Simulation summary

extra H atom at an interstitial site near the amorphous Al2O3/amorphous SiO2 interface, within amorphous SiO2, 1.5 Å off interface 2, attached to 1 O in charge state q = +1, to 1 Al in charge state q = -1 | HSE (remark: one site in one model; a metastable level; its depth differs with its charge; this method missed its lab check) | Fermi level above the amorphous Al2O3 VBM at which charge states 0 and -1 have equal formation energy 1.83 eV | EC − Et (0/-1, a-Al2O3) 3.61 eV | Fermi level above the amorphous SiO2 VBM at which charge states 0 and -1 have equal formation energy 2.31 eV | EC − Et (0/-1, a-SiO2) 5.16 eV